At the r2SCAN+rVV10 level, Ba₂HfMoO₆ in Fm3̄m, No. 225 (remark: doubtful: it includes the strain energy of another functional's geometry) shows a formation energy of -3.23 eV/atom.

According to r2SCAN meta-GGA, K₂PdF₃Cl in Amm2, No. 38 has a formation energy of -2.20 eV/atom.

According to DFT (PBEsol), RuMo₄Ni in P3m1, No. 156 has a density of states within about 0.2 eV of the Fermi level of 0.961 states/eV per atom.

According to HSE06 hybrid DFT, La₂LuAlO₆ in I4/m, No. 87 has an onset of strong absorption (10 per μm) of 6.602 eV, a reflectance at 589 nm of 11.58 %, a refractive index at 589 nm of 2.032, an extinction coefficient at 589 nm of 0.000, a refractive index at 193 nm of 2.663 and an extinction coefficient at 193 nm of 0.114.

According to r2SCAN meta-GGA, Sc₃Ni₂Cu in P3̄m1, No. 164 ((0001) biaxial strain, ε = -1.6%) has a lattice constant a of 4.418 Å, a lattice constant c of 11.18 Å, a density of 5.551 g/cm³, a mean distance to the nearest neighbour of 2.709 Å, a shortest distance from Cu to its first shell of neighbours of 2.712 Å and a longest distance from Cu to its first shell of neighbours of 2.833 Å.

According to r2SCAN+rVV10, C5Cl3MnO5Sn in P21/c (-1% biaxial strain in the (001) plane) has a computed smallest direct gap of 3.880 eV.

At the DFT (PBEsol) level, Sr₃ScPt₄ in P4/mmm, No. 123 (remark: doubtful) shows a density of states within about 0.2 eV of the Fermi level of 0.425 states/eV per atom.

According to HSE06+D3(BJ), Ti4ZrS10 in P-3m1 (on the lattice of Ti4ZrSe10) has a computed smallest direct gap of 1.399 eV.

According to r2SCAN meta-GGA, BaTiSe₃ in P6₃/mmc, No. 194 (ε_[0001] = +2%, uniaxial) has a mean transverse strain of -0.307 %.

At the HSE06+D3 level, C16H12O2 in P21/c shows a computed band gap of 2.81 eV.

According to r2SCAN+D3(BJ), C14H30Cl2N4O8 in P1 (at 2 GPa) has a lowest optical phonon at the zone centre (negative if imaginary) of 40.72 cm⁻¹.

At the r2SCAN meta-GGA level, AgCuBi in I4/mmm, No. 139 shows a lattice constant a of 4.319 Å, a lattice constant c of 12.98 Å, a density of 10.44 g/cm³, a mean distance to the nearest neighbour of 2.740 Å, a shortest distance from Ag to its first shell of neighbours of 2.670 Å and a longest distance from Ag to its first shell of neighbours of 3.138 Å.